When the Ca 2p3/2 core level of Ca3CuRhO6 (C2/c) is calculated with HSE06, the binding energy from the valence band top is 343.46 eV.

We ran r2SCAN on the Y 3d photoelectron line of tetragonal YOF (reference: yttrium, in space group 194) and found that its binding energy from the valence band top is 155.38 eV, its binding energy shift is -0.42 eV, its initial state part of the shift is -3.08 eV and its screening part of the shift is 2.66 eV.

We ran r2SCAN on the O 1s core level of wolframite-type ScTaO4 (P2/c) (reference: IrO2, in space group 136) and found that its binding energy from the valence band top is 527.75 eV, its binding energy shift is -2.25 eV, its initial state part of the shift is -3.79 eV and its screening part of the shift is 1.54 eV.

When the Se 3d5/2 photoelectron line of Ag$_2$In$_2$SeS$_3$ (C2) is calculated with HSE06, the binding energy from the valence band top is 52.70 eV.